Calculated properties

Formula	Functional	Remark	Result
elementary step CC(O)CC(C)O* + * → CC(O)CCO* + C* on Mo(321)	RPBE//rev-vdW-DF2	-	activation energy from the adsorbed reactant 1.17 eV
SiCl3F_ads → SiCl2F_ads + Cl_ads on silicon-terminated Mo3Si(110)	r2SCAN+rVV10//rev-vdW-DF2	the same calculation in rev-vdW-DF2 missed its lab check; DFT didn't follow the whole path	activation energy from the adsorbed reactant 0.27 eV; E_TS − E(gas-phase reactant) -0.18 eV